Calculations on the S–N complex (S_P–N_P) in zinc-blende GaP (charge +1, Cs symmetry, local vibrational mode: the 3rd highest of 3) with RPBE at r2SCAN's lattice yield a harmonic mode frequency ω (64-site supercell, Brillouin zone sampled at one point) of 458 cm⁻¹.
Calculations on the band of the symmetric Si-H stretch of SiH3 bonded to Ge (one mode per cell) at the reacting site after the step Si2H6(g) → SiH3* + SiH3* (at two bonded surface atoms (bare Si and bare Ge)) on otherwise H-covered Si(110) (1.3 nm² cell) with rev-vdW-DF2 (remark: the product may have lower forms) yield a ν̃_harm of 2125 cm⁻¹.
Calculations on the band of the bend of OH bonded to Hf and Si (mixed with the Hf-O stretch of OH bonded to Hf; the lower in wavenumber of 2 such; one mode per cell) at the reacting site after the step Hf-O-H* + InMe3 → Hf-O-InMe2* + CH4 (earlier: HfCl4 binds at O-H and loses Cl as HCl, then H2O replaces the grafted group's Cl with OH, releasing HCl (three times)) on α-cristobalite SiO2(101) surface with 4.9 single silanol groups per nm² (1.6 nm² cell) with rev-vdW-DF2 (remark: such values missed their lab check in r2SCAN+rVV10; the product may have lower forms; less sure, as it couples to atoms that were held) yield a ν̃_harm of 538 cm⁻¹.
With DFT (r2SCAN), we obtain for N on O's site next to N on O's site in MgO (Fm-3m) (charge +4, C2v symmetry, local vibrational mode: the only one, mainly a stretch of N-N) (remark: its lab check passed, but had no case like this) a ν_harm of 2112 cm⁻¹ and a harmonic frequency with ¹⁵N substituted for ¹⁴N at both N atoms of the defect of 2041 cm⁻¹.